Simulation summary

When Ta5P6 (P63/mcm) is calculated with vdW-DF-C09 (remark: doubtful: it includes the strain energy of another functional's geometry), the enthalpy of formation is -0.60 eV atom⁻¹.
When Ba2HfVO6 (#123) is calculated with PBE, the enthalpy of formation is -2.99 eV atom⁻¹.
We ran PBE+D3(BJ) on Cu2CdGeO4 (#164) and found that its enthalpy of formation is -0.64 eV atom⁻¹.
We ran PET-OMAD-S (machine-learned potential) on ordered CsGe0.5Sn0.5Cl3 (#123) and found that its enthalpy of formation is -1.43 eV atom⁻¹.
When Pd2NiAg2Cu7 (Pmm2) is calculated with r2SCAN+rVV10, the enthalpy of formation is 0.02 eV atom⁻¹.
We ran PBE on TaNbC (P3m1) (P3m1 order with 17% unlike pairs) (remark: doubtful: it includes the strain energy of another functional's geometry) and found that its enthalpy of formation is -0.61 eV atom⁻¹.
When ScCu2 (I4/mmm) is calculated with PBE, the enthalpy of formation is -0.27 eV atom⁻¹.
When SbBN2 (#59) is calculated with SevenNet-0 (machine-learned potential) (remark: doubtful: it includes the strain energy of another functional's geometry), the enthalpy of formation is 0.25 eV atom⁻¹.
When V6SbN2 (P312) is calculated with PET-OMAD-S (machine-learned potential), the enthalpy of formation is -0.37 eV atom⁻¹.
We ran rev-vdW-DF2 on CoSnH3 (#63) and found that its enthalpy of formation is 0.20 eV atom⁻¹.
When In2GaAs2P5 (R3m) is calculated with PET-OMat-S (machine-learned potential), the enthalpy of formation is -0.01 eV atom⁻¹.
We ran PBE+D3(BJ) on selenium disulphide (#5) (C2 configuration, 33% heteroatomic pairs) and found that its enthalpy of formation is -0.05 eV atom⁻¹.
We ran PBE on GaAlO3 (R-3c) and found that its enthalpy of formation is -2.29 eV atom⁻¹.
When pyrochlore cadmium osmate is calculated with PBE (remark: doubtful: it includes the strain energy of another functional's geometry), the enthalpy of formation is -1.01 eV atom⁻¹.
We ran PBEsol on a sheet of Ti4Se4TeS3 and found that its enthalpy of formation is -1.14 eV atom⁻¹.
When ordered Rb0.5Na0.5PbBr3 (#123) is calculated with revPBE+D3(BJ) (remark: doubtful: it includes the strain energy of another functional's geometry), the enthalpy of formation is -1.29 eV atom⁻¹.
When Mn7Co (#65) is calculated with PBE (remark: doubtful: it includes the strain energy of another functional's geometry), the enthalpy of formation is 0.10 eV atom⁻¹.
We ran LDA on Sc2GaN3 (#15) (remark: doubtful: it includes the strain energy of another functional's geometry) and found that its enthalpy of formation is -1.64 eV atom⁻¹.
We ran PBE+U on Nd8Co4O17 (#5) and found that its enthalpy of formation is -2.96 eV atom⁻¹.
When GeSb2S4 (#160) is calculated with LDA, the enthalpy of formation is -0.45 eV atom⁻¹.
When SbP4TaO10 (#7) is calculated with PBE, the enthalpy of formation is -1.67 eV atom⁻¹.
We ran PBE+D3(BJ) on Mo2VReS8 (#187) and found that its enthalpy of formation is -0.86 eV atom⁻¹.
We ran PBE on ordered SnS1.25Te0.25Se0.5 (#8) (remark: doubtful: it includes the strain energy of another functional's geometry) and found that its enthalpy of formation is -0.29 eV atom⁻¹.
When Cr4MoGe3 (#140) is calculated with PBE, the enthalpy of formation is 0.04 eV atom⁻¹.